First-principles data

## CoNi8 (P-3m1)
r2SCAN results
density: 9.26 g/cm³
energy above competing phases: 8 meV/atom
cohesive energy: 4.66 eV/atom
states at Fermi level: 1.14 per eV per atom

## (113)-oriented Y2NiAlGe5 surface (Amm2), spin-unpolarized
r2SCAN results
surface energy: 1.05 J/m2

## MgCd4O5 (I-4), neutral point defect V_{O}
r2SCAN results
change of the net moment by a vacancy: 0.00 μB

## CuGaSeS (I212121), point defect Pt_{Ga}
r²SCAN, against HSE06's band edges results
defect's donor level, below the conduction-band bottom: 1.10 eV
defect's acceptor level, above the valence-band top: 1.11 eV
defect's deepest level, from the nearer band edge: 0.64 eV

## Sr2IrO5 (Pnma)
r²SCAN+rVV10 results
energy of formation: -2.12 eV/atom

## Bi2Te3-type In2Te3 (R-3m)
r²SCAN+rVV10 results
bulk modulus: 35 GPa

## SmInS3 (Pmc21)
HSE06 results
density: 5.17 g/cm³
energy above competing phases: 11 meV/atom
observed: SmInS3 (orthorhombic, Pbam): density = 5.04 g/cm³ (X-ray density)

## Mg8Al15OsO32 (R-3m)
HSE06 results
calculated band gap: 2.26 eV

## spinel cadmium indate (Fd-3m)
HSE06 results
energy of formation: -1.50 eV/atom

## Mn2RhTe6 (P-31m)
r²SCAN+rVV10 results
energy of formation: -0.41 eV/atom

## Mg3Al9O15N (Pm)
r2SCAN results
volume: 9.4 Å³/atom

## PaFeAl (C2/m)
r²SCAN, from the Fermi surface results
mean plasma frequency: 2.24 eV

## Zr6AuIn (Pm-3)
r2SCAN results
energy of formation: -0.34 eV/atom

## Sr2TaNb4O9 (P4/mmm)
r2SCAN results
density: 6.98 g/cm³
energy above competing phases: 8 meV/atom
cohesive energy: 6.75 eV/atom
states at Fermi level: 0.14 per eV per atom

## (101)-oriented Zr4CoCu surface (I422)
r2SCAN results
surface energy: 1.77 J/m2

## AgHC2O2 (P21/c)
HSE06 results
calculated least direct gap: 3.12 eV
calculated band gap with spin-orbit coupling: 3.03 eV

## cubic antiperovskite La3AlN
PBEsol results
volume: 25.4 Å³/atom

## scheelite-type calcium tungstate
r²SCAN+U results
energy of formation: -2.81 eV/atom
observed: formation enthalpy = -392.5 kcal/mol, or -2.837 eV/atom (298 K)

## hexagonal close-packed magnesium, spin-unpolarized
r2SCAN results
energy of formation: 0.00 eV/atom

## Zr15TcO32 (P1)
r2SCAN results
density: 5.81 g/cm³
energy above competing phases: 17 meV/atom
cohesive energy: 7.40 eV/atom

## AgCuHgSnSe4 (I-4), point defect Zn_{i}
a hydrogen-like model (on r²SCAN's band mass) results
remark: a hydrogen-like estimate
defect's donor level, below the conduction-band bottom: 0.00 eV
defect's deepest level, from the nearer band edge: 0.01 eV

## (010)-oriented BaBiO2Cl surface (Cmcm)
r²SCAN+rVV10 results
surface energy: 0.45 J/m2

## MoZn5 (Immm)
r2SCAN results
bulk modulus: 127 GPa

## Bi2MgTe4 (R-3m)
vdW-DF-cx results
energy of formation: -0.40 eV/atom

## La5Ge6 (Cmmm)
r2SCAN results
density: 6.52 g/cm³
energy above competing phases: 33 meV/atom
cohesive energy: 4.78 eV/atom
states at Fermi level: 0.59 per eV per atom

## strontium scandate (SrSc2O4) (Cmcm)
r²SCAN+rVV10 results
density: 4.60 g/cm³
energy above competing phases: 33 meV/atom
cohesive energy: 6.78 eV/atom
observed: SrSc2O4 (Pnma): density = 4.59 g/cm³

## (102)-oriented AgCuSe2 surface (P42/ncm)
r2SCAN results
ionization energy: 4.79 eV

## YMoN3 (C2/c), Mg on Y's site
the study of a defect (r²SCAN, against HSE06's band edges) results
defect's formation energy in mid-gap, under the growth that favours it: 3.18 eV

## Li2Ta4O11 (R-3c)
HSE06 results
energy of formation: -2.84 eV/atom

## Hf4Cd2N (Fd-3m)
r²SCAN+rVV10 results
bulk modulus: 146 GPa

## TiSnO4 (Cmmm)
HSE06 (on a learned potential's structures, which DFT didn't relax again where its forces were small, with any size correction from that potential's own relaxations, and in HSE06's lattice) results
remark: here with no correction for the supercell's size
migration barrier for O by vacancies along the easiest path, by HSE06: 1.69 eV

## Li4CaP2 (R-3m)
r2SCAN results
electronic permittivity by r2SCAN: 6.79